- ScInAlGaO6 in R3, neutral Al-on-Ga antisite, 40-atom cell, from the pure elements: MACE-MPA-0+D3(BJ) (machine-learned potential) E_f -2.77 eV
- hexagonal Ga2 S1 Se1 in P-6m2, neutral Se_Ga (next to 1 Ga and 3 S), 32-atom supercell, referenced to the pure elements: PBE+D3(BJ) E_f 2.68 eV
- elpasolite Cs2KScCl6, neutral K_Cs, 30-atom supercell, referenced to the pure elements: PBE E_f 0.48 eV
- rhombohedral Al5 As1 P4 in R3m, neutral V_Al (site 3 of 5), 30-atom supercell, referenced to the pure elements: r2SCAN+D3(BJ) (remark: doubtful: it includes the strain energy of another functional's geometry) E_f 5.52 eV